Calculated properties

r2SCAN predicts that an In_Sn center in SnCo2Mg in No. 123 (site fraction 1/8) has a substitution energy E_sub of -0.24 eV.

PET-OMat-S (machine-learned potential) gives the (1 0 0) surface plane of BiPdCa in No. 62 (3.7 Å slab) an E_surf of 0.68 J m-2.

HISS predicts that the (11-20) surface plane of InCdRbCl6 in No. 149 (6.7 Å slab) has a theoretical direct band gap of 5.476 eV.

r2SCAN gives a neutral Hf interstitial in Hf3Zr3NbN8 in R-3m (30-atom cell) a mean density of states in a window of roughly ±0.4 eV centred on EF of 0.279 states/eV per atom.

HSE06 gives the (11-20) surface plane of Ga4HgSb4Te in No. 160 (6.5 Å slab) an E_vac − E_VBM of 5.07 eV.

BEEF-vdW predicts that a Sb_Se center in TaHf2S4Se2 in No. 2 (site fraction 1/8) has a mean density of states in a window of roughly ±0.4 eV centred on EF of 0.295 states/eV per atom.

r2SCAN gives TaSi7C8 in No. 160 a heat of formation of -0.25 eV atom⁻¹.

PBEsol gives an In_V center in L12 Pd3V (site fraction 1/8) a mean density of states in a window of roughly ±0.4 eV centred on EF of 0.925 states/eV per atom, an electron spin polarization in an energy window around EF of 64.95 % and a maximum site-projected spin moment of 1.405 Bohr magnetons.

HSE06 gives ZnO in Pbca a theoretical largest energy gap near the Fermi level of 2.566 eV and a theoretical energy gap between occupied and unoccupied states of 2.566 eV. As measured, ZnO (P63mc) has a band gap of 3.44 eV.

HSE06 gives a Va_Al^× center (4-fold site) in Al3AgBa in No. 107 (25-atom host supercell) a mean density of states in a window of roughly ±0.4 eV centred on EF of 0.341 states/eV per atom.

HSEsol gives an isolated sheet of VTeI in No. 11 (1L) a magnetization M of 0.67 μ_B/atom.

HISS+SOC predicts that the (1 0 1) surface plane of AlRh2Sc3 in No. 123 (12.3 Å slab) has a WF of 3.44 eV.